DFT results

Na2Ta6C7 (R-3m), interstitial He | r²SCAN | net spin moment change of the simulation cell after inserting one helium atom: 0.00 Bohr magnetons
Na2Pd3Pt3GeSi3 (Cmmm), He_i center | r²SCAN | net spin moment change of the simulation cell after inserting one helium atom: 0.00 Bohr magnetons
NaPd3Si2 (Imm2), He_i center | r²SCAN | net spin moment change of the simulation cell after inserting one helium atom: 0.00 Bohr magnetons
YZr2N (Cmmm), He_i center | r²SCAN | net spin moment change of the simulation cell after inserting one helium atom: 0.00 Bohr magnetons
Y3Pa3Hf2O16 (C222), He_i center | r²SCAN | net spin moment change of the simulation cell after inserting one helium atom: 0.00 Bohr magnetons
NaMgPd3Pt3AlSi3 (Cm), He_i center | r²SCAN | net spin moment change of the simulation cell after inserting one helium atom: 0.00 Bohr magnetons
Ru3Ge4As3 (Im-3m), He_i center | r²SCAN | net spin moment change of the simulation cell after inserting one helium atom: 0.00 Bohr magnetons
ZrAs2O7 (P21/c), interstitial He | r²SCAN | net spin moment change of the simulation cell after inserting one helium atom: 0.00 Bohr magnetons
K3NaLa4O8 (Pmm2), He_i center | r²SCAN | net spin moment change of the simulation cell after inserting one helium atom: 0.00 Bohr magnetons
Zr6Pt7Ga16 (Fm-3m), He_i center | r²SCAN | net spin moment change of the simulation cell after inserting one helium atom: 0.00 Bohr magnetons
η-Zr3Zn3O, He_i center | r²SCAN | net spin moment change of the simulation cell after inserting one helium atom: -1.4 Bohr magnetons
double perovskite Ba2InSbO6, He_i center | r²SCAN | net spin moment change of the simulation cell after inserting one helium atom: 0.00 Bohr magnetons